RbAlPH (space group P6_3mc), (11-20) surface plane, 7.9 Å thick film by DFT (PBEsol) => electron affinity 1.94 eV
In2AlAsSb2 (space group I-4m2), neutral Al interstitial, 30-atom cell, from the pure elements by PET-MAD-S 1.6 (machine-learned potential) => formation energy 1.79 eV
Mg3YZn3 (space group P6_3/m), neutral magnesium antisite on the yttrium site (Mg(Y)), 28-atom supercell by DFT (LDA) => density of states within about 0.4 eV of the Fermi level 0.403 states/eV per atom
ordered InP0.5As0.5 (space group P4/mmm), (110) surface plane, 5.6 Å thick film by DFT (PBEsol) => surface energy 0.42 J/m²
HfSn2PtS8 (space group P3m1) by DD-r²SCANH => calculated widest gap near the Fermi level 1.737 eV, calculated gap between filled and empty levels 1.737 eV
ScZrGa4 (space group F-43m), substitutional tungsten on the zirconium site (W(Zr)), on 1 of 4 sublattice sites by r²SCAN+D3(BJ) => substitution energy 2.75 eV
PdNi2Sn (space group P4/mmm), substitutional silver on the palladium site (Ag(Pd)), on 1 of 8 sublattice sites by HISS (remark: doubtful: the average over energy may be far from the value at the Fermi level itself, and can even change the other way) => density of states within about 0.4 eV of the Fermi level 0.217 states/eV per atom
RhClI2, Te substituting for I in a sheet, 1 in 16 by DFT (PBEsol) (remark: doubtful) => ionization potential 5.54 eV